Computed values

Compound & Case & Method & Remark & Result \\
\hline
amorphous mixed oxide of indium, gallium and zinc in the atomic proportions 10:1:1 & O atom (bonded to 4 In; 3.68 Å from the defect) at interstitial H (charge -1; as H on metal; nearest metals In at 1.9 Å, In at 2.2 Å, Ga at 2.9 Å, Zn at 2.9 Å and In at 3.1 Å) & r²SCAN & such values missed their lab check; a learned potential made the glass; usually not the lowest form at this charge & nuclear quadrupole coupling constant C_Q of ¹⁷O 1.00 MHz; electric field gradient asymmetry parameter 0.72 \\
amorphous In-Zn oxide (In:Zn = 1:3) & O atom (bonded to 4 Zn at 1.93 to 2.07 Å) (the lower in coupling of 2 such), defect-free, quenched sample 5 & HSE06 on r²SCAN geometries & such values missed their lab check; a learned potential made the glass & nuclear quadrupole coupling constant C_Q of ¹⁷O -1.84 MHz \\
Ga$_2$O$_3$ (amorphous) & O atom (bonded to 3 Ga; 2.63 Å from the defect) at an O vacancy with one H 3.0 Å away (charge -1; as H on metal; the missing O was bonded to 3 Ga; the metals nearest to the vacant site are Ga at 1.0 Å, Ga at 1.8 Å, Ga at 2.5 Å, Ga at 3.0 Å and Ga at 3.2 Å) & HSE06 on r²SCAN geometries & such values missed their lab check; a learned potential made the glass; metals trap two of the electrons; includes a lasting rearrangement of the glass & nuclear quadrupole coupling constant C_Q of ¹⁷O 5.94 MHz \\
amorphous Ga-Zn-O with Ga:Zn = 5:1 & O atom (bonded to 3 Ga; 3.46 Å from the defect) at an O vacancy (charge 0; the missing O was bonded to 3 Ga; nearest metals Ga at 1.6 Å, Ga at 1.7 Å, Ga at 2.1 Å, Zn at 2.8 Å and Ga at 3.0 Å) & r²SCAN & such values missed their lab check; a learned potential made the glass & nuclear quadrupole coupling constant C_Q of ¹⁷O 4.24 MHz; electric field gradient asymmetry parameter 0.82 \\